Simulation summary

We ran RPBE//rev-vdW-DF2 on CH2N adsorbed on Mo(110) (remark: the same calculation in rev-vdW-DF2 missed its lab check) and found that its E_form (ref. CH4(g), NH3(g), H2(g)) is 0.64 eV.
We ran r2SCAN+rVV10//rev-vdW-DF2 on CH3O(ads) on PhEt/Ru(0001) (PhEt coverage 1.3 nm⁻²) (1.59 nm² cell, PhEt: ethylbenzene) (remark: the same calculation in rev-vdW-DF2 missed its lab check on clean surfaces) and found that its E_form (ref. CH4(g), H2O(g), H2(g)) is 0.51 eV.
We ran DFT-r2SCAN on a substitutional nitrogen impurity (N_O) in low-density (5.24 g cm⁻³) amorphous InGaZnO4 (mean over sites, Fermi level at the conduction band minimum, against ½N2 and ½O2) (remark: a learned potential made the glass; not checked against measurements, and a related check on crystals missed; a single hole may be bound too weakly) and found that its energy of formation for charge state 0 is 4.49 eV.
When Rh(C2H4)2 adsorbed on Rh(211) is calculated with r2SCAN+rVV10//rev-vdW-DF2 (remark: the same calculation in rev-vdW-DF2 missed its lab check; a pose with a barely broken bond is lower; some starts fell apart, so it may be short-lived; the slab's lower magnetic state isn't used), the E_form (ref. Rh(s), CH4(g), H2(g)) is 2.38 eV.